First-principles data

crystal & symmetry & theory & remark & ΔE$_{mix}$ vs. Fm-3m Rh and Fm-3m Ru [meV/atom] \\
\hline
RuRh & P4/mmm & DFT (LDA) & doubtful & 3.466 \\